Simulation summary

[DFT (r2SCAN)] Cr0.5Ta0.5B2 (space group P6/mmm), random alloy: average nearest-neighbor distance d(Cr–B) = 2.37 Å, average nearest-neighbor distance d(Ta–B) = 2.40 Å
[r²SCAN on a learned potential's paths] olivine-type calcium orthogermanate, Ca vacancy migration, ion charge: 2, path: the easiest: migration barrier E_m = 1.04 eV